formula; system; functional; calculated energy band gap (at the transition state) [eV]
polar orthorhombic (Pca21) ZrO2; (101) film at +2% biaxial strain, uniform polarization reversal with the polar and spacer layers swapping roles; HSE06 on r²SCAN+rVV10 geometries; 5.66